* Na3SnBi2 in Cmcm: r2SCAN+rVV10, from the optical spectrum Drude plasma frequency 7.12 eV